Calculated properties

transition-state theory on r²SCAN+rVV10 predicts that the etch step (*O)3Si(OH) + SF4(g) → (*O)3SiF + SF3(OH)(g) (SF4 replacing OH) on α-cristobalite SiO$_2$(101) with 4.9 Q3 silanols per nm² (in-plane supercell area: 1.63 nm2) (remark: this method missed its lab check on barriers) has a log10 of the reaction rate per free site (s⁻¹) from the gas at 1 Torr and 25 °C of -7.4, a log10 of the reaction rate per free site (s⁻¹) from the gas at 1 Torr and 250 °C of -4.1, a log10 of the reaction rate per free site (s⁻¹) from the gas at 1 Torr and 600 °C of -2.2, a log10 of the first-order rate constant in s⁻¹ for reaction of the adsorbed reactant at 25 °C of -4.2, a log10 of the first-order rate constant in s⁻¹ for reaction of the adsorbed reactant at 250 °C of 2.2 and a log10 of the first-order rate constant in s⁻¹ for reaction of the adsorbed reactant at 600 °C of 5.6. transition-state theory on HSE06-D3(BJ)//r²SCAN+rVV10 gives the reaction Si2H6(g) → Si2H5* + H* (dissociative adsorption) at the two atoms of the upper terrace's last dimer (bare Si and bare Si) on clean Si(001)-2×1 with rebonded SB steps (4.73 nm² cell) (remark: r2SCAN+rVV10 missed its lab check on barriers; the steps were kept buckled, though a level form with spins is lower in some methods) a log10 of the reaction rate per free site in s⁻¹ from the gas at 1 Torr and 400 °C of 4.6, a log10 of the reaction rate per free site in s⁻¹ from the gas at 1 Torr and 600 °C of 4.0, a log10 of the reaction rate per free site in s⁻¹ from the gas at 1 Torr and 800 °C of 3.6, a log10 of the reaction rate per free site in s⁻¹ from the gas at 1 Torr and 1000 °C of 3.4, a log₁₀ of the first-order rate constant for reaction from the adsorbed state, in s⁻¹, at 400 °C of 9.2 and a log₁₀ of the first-order rate constant for reaction from the adsorbed state, in s⁻¹, at 600 °C of 9.8. transition-state theory on HSE06-D3(BJ)//r²SCAN+rVV10 gives the reaction Si2H6(g) + H* → SiH3* + SiH4(g) (exchange with a surface group; the molecule's Si atom gives one of its own H atoms to the leaving group, and takes the surface's) at a surface Si atom on Si$_{0.5}$Ge$_{0.5}$(001) 2×1, H-covered, strained to Si, −2.0% (2.36 nm² simulation cell) (remark: not checked against measurements; one random arrangement of the alloy) a log10 of the reaction rate per free site in s⁻¹ from the gas at 1 Torr and 400 °C of -7.9, a log10 of the reaction rate per free site in s⁻¹ from the gas at 1 Torr and 600 °C of -5.4, a log10 of the reaction rate per free site in s⁻¹ from the gas at 1 Torr and 800 °C of -3.9, a log10 of the reaction rate per free site in s⁻¹ from the gas at 1 Torr and 1000 °C of -2.8, a log₁₀ of the first-order rate constant for reaction from the adsorbed state, in s⁻¹, at 400 °C of -1.1 and a log₁₀ of the first-order rate constant for reaction from the adsorbed state, in s⁻¹, at 600 °C of 2.0.